- Al1 Hf1 Ta1 [#194]: GGA-PBEsol ΔE_f -0.24 eV atom⁻¹
- As1 In1 S4 [#82]: r²SCAN hole effective mass m_h* harmonically averaged over directions 0.972 mₑ, G_VRH 11.06 GPa, aggregate Young's modulus Y (VRH) 27.85 GPa, elastic stiffness coefficient c11 32.27 GPa, elastic stiffness coefficient c12 4.43 GPa
- Al6 Cu5 [#71]: PET-OMat-S (machine-learned potential) (remark: without LO-TO splitting) top zone-centre optical mode 330 1/cm
- Cu1 Gd2 Zn2 [#12]: r²SCAN (remark: doubtful: it relaxed to a cell whose proportions differ from the given one's by over 8%) V/N 21.1 Å³ per atom
- Bi1 In1 Ta6 [#200]: PET-MAD-S 1.6 (machine-learned potential) lowest optical-branch frequency at the BZ center (negative for an imaginary mode) 63.88 1/cm
- C4H10Se [#4], pressurized to 2 GPa: rVV10 lowest optical-branch frequency at the BZ center (negative for an imaginary mode) 44.81 1/cm
- Co1 Fe5 Ni2 Pd2 [#123], (001) in-plane biaxial strain of -1%: r²SCAN net spin moment 1.91 μB per atom
- Ta2VW3 [P4/mmm]: r²SCAN mean density of states in a window of roughly ±0.2 eV centred on E_F 0.783 states/eV per atom
- Ba2 Ir1 O6 Zn1 [#225]: MACE-MPA-0 (machine-learned potential) (remark: without LO-TO splitting) top zone-centre optical mode 657 1/cm
- Ag1 Co3 Cu4 [#8], strained +2.25% in shear between [100] and [010]: HSE calculated electronic band gap 0.00 eV
- CaAgF4 [I4/mcm]: OFR2 (remark: doubtful: it includes the strain energy of another functional's geometry) ΔE_f -2.52 eV atom⁻¹
- As3 Cl3 S2 Se1 [#1], ordered P1 structure with 40% unlike-atom pairs: HSE06+D3(BJ) (remark: doubtful: it includes the strain energy of another functional's geometry) relative energy E_rel (reference: R3 ordering) 78.92 meV/atom
- Cd2 Hf1 O6 Ti1 [#146], +3% strain applied along the [0001] axis: HSE calculated minimum vertical band gap 4.565 eV, strain energy E_s 5.317 meV/atom, uniaxial stress σ (positive in tension) 4.842 GPa
- Mg1 O4 Ti2 [#63]: r²SCAN V/N 9.8 Å³ per atom
- Ag1 Ca2 O6 Ru1 [#146]: GGA-PBEsol calculated electronic band gap 0.00 eV
- C6H12N2PdS4 [#2], pressurized to 6 GPa: DD-r2SCANH calculated minimum vertical band gap 4.051 eV